Calculated properties

formula, space group, system, theory, remark, result
Mg2Cd2HgTe5 (magnesium cadmium mercury telluride), R3m, -, MACE-MPA-0 (machine-learned potential), -, elastic constant C44 10.30 GPa; Poisson's ratio (Hill average) 0.334
Mg2InGa3O8 (magnesium indium gallium oxide), R-3m, -, PW91, -, formation energy -2.17 eV per atom
Ga6P3Sb2As(100) slab, C2, 12.3 Å film, r2SCAN meta-GGA, -, mean distance to the nearest neighbour 2.411 Å; distance between the film's outermost nuclei 10.93 Å; shortest distance between two atoms 2.326 Å
Mo2Se3Te, P3m1, "neutral F_{i}, 24-atom cell, from the pure elements", SCAN, doubtful: it includes the strain energy of another functional's geometry, formation energy -0.31 eV
Ba2F2BrCl, P4mm, "neutral H_{i}, 24-atom cell", DFT (PBEsol), -, net spin moment of the cell 1 μB; largest spin moment on one atom 0.301 μB
Al-Mn-Cu compound Al2MnCu, P4/mmm, "(110) face, 4.0 Å film", DFT (PBEsol), -, work function 4.58 eV
InAl2BP4(11-20) slab, P3m1, 9.4 Å film, r2SCAN meta-GGA, -, theoretical band gap 1.19 eV
antifluorite lithium selenide(111) slab, -, 6.9 Å film, r2SCAN meta-GGA, -, ionization potential 4.87 eV